With r2SCAN, we obtain for cubic Pd13 Te3 [Fd$\bar{3}$m, no. 227] a highest mode slope of 2.1 cm-1/GPa, a highest mode Gruneisen parameter of 1.51, a least Gruneisen parameter of modes from 50 cm-1 of 1.51 and a bulk modulus of 148 GPa.

With r2SCAN, we obtain for Sc3CuO [Cmcm] a highest mode slope of 6.3 cm-1/GPa, a highest mode Gruneisen parameter of 1.76, a least Gruneisen parameter of modes from 50 cm-1 of 0.83 and a bulk modulus of 106 GPa.